Calculated properties

adsorbate-free W(110), surface W atom (bonded to 10 W, and to C and O of the adsorbate; 0.1 Å above the adsorbate-free surface's top heavy atom; one of 3 alike) beside the adsorbed product of the step Ru(dmbd)(CO)3 → Ru(dmbd)(CO)2* + CO* (dmbd = 2,3-dimethylbutadiene), coverage 0.88 per nm² by r²SCAN+rVV10 (remark: the product may have lower forms) -> shortest W–W bond length 2.72 Å, maximum W–W bond length 3.14 Å, r(W_surf–C_ads) 2.22 Å, r(W_surf–O_ads) 2.27 Å